Computed values

## ZrS2 (P-3m1), 1T polytype, in shear on (0001) along [-1100], other stresses relaxed
r2SCAN+rVV10 results
remark: the indices depend on the axes' setting, which may be turned 180° about c from the usual one
strain perpendicular to the slip plane at a shear strain of 17.5%: 5.2 %